Simulation summary

compound	space group	system	method	result
TaHf2GeO8	Pmm2	at 1.5 gigapascals	DFT-PBEsol	lattice parameter along the a axis 3.506 Å; unit-cell parameter b 3.510 Å; unit-cell parameter c 10.32 Å; density 9.661 g cm⁻³; mean nearest-neighbour (NN) spacing 2.004 Å; min. O–1NN distance 1.938 Å
ThCr2Si2-type Co2BaAs2	-	-	DFT (r2SCAN)	electronic DOS g(EF) 0.549 states/eV per atom; DOS spin polarization near EF 36.24 %; largest atomic spin magnetic moment 0.660 μ_B
TiZrO4	Pc	uniaxially strained by +1.5% along [100]	PET-MAD-S 1.6+D3(BJ) (machine-learned potential)	energy relative to the unstrained structure 1.936 meV/atom; uniaxial normal stress (compression negative) 3.817 GPa
W2SrBaO8	I-4	-	PET-OMat-S (machine-learned potential)	lowest ω_opt(Γ) (< 0 if imaginary) 61.34 cm-1